First-principles data

Task: estimate the optB86b-vdW result for PdAg₃ in Pmmn.
Answer: average DOS within approximately ±0.2 eV of the Fermi level 0.261 states/eV per atom

Q: What does hybrid DFT (HSE06) give for TaNbCrFe (110) in P4mm (8.6 Å thick)?
A: The average DOS within approximately ±0.2 eV of the Fermi level is 0.592 states/eV per atom, the spin polarization around the Fermi energy is 4.84 % and the max. atomic spin moment ms is 3.152 μB.

Task: estimate the r2SCAN+D3(BJ) result for an isolated sheet of TaMoS₂Se₂ in P2/m (2-layer stack).
Answer: average DOS within approximately ±0.2 eV of the Fermi level 0.482 states/eV per atom

Q: What does DFT (r2SCAN) give for Ba₂NbO₄ in I4/mmm?
A: The average DOS within approximately ±0.2 eV of the Fermi level is 0.393 states/eV per atom.